DFT results

Formula; Space group; Theory; Remark; Highest-frequency Γ mode without LO–TO splitting [cm⁻¹]
chalcopyrite InGaSb2; -; DFT (PBEsol); without LO-TO splitting; 211
PtAu5Ag4; P4/mmm; PET-OMat-S (machine-learned potential); without LO-TO splitting; 154
Cu4Si; #87; PET-OMat-S (machine-learned potential); without LO-TO splitting; 256
SrTe3; P-421m; PET-OMat-S (machine-learned potential); without LO-TO splitting; 157